the (010) Ti$_2$RuCoSi$_2$ surface (Pmn2$_1$, no. 31) (12.2 Å thick layer) was studied in r2SCAN+rVV10, where its average DOS within approximately ±0.2 eV of the Fermi level equals 0.749 states/eV per atom.
The neutral Ir self-interstitial ($\mathrm{Ir_{i}}$) in Y$_2$IrRh$_3$Ge$_4$ (P$\bar{4}$m2, no. 115) (30 atoms per supercell) was studied in PBEsol, where its average DOS within approximately ±0.4 eV of the Fermi level equals 0.421 states/eV per atom.